TPSS predicts that LaSc in Pmma, orthorhombic (remark: doubtful: it includes the strain energy of another functional's geometry) has a ΔE_mix vs. P63/mmc Sc and P63/mmc La of 42.92 meV/atom.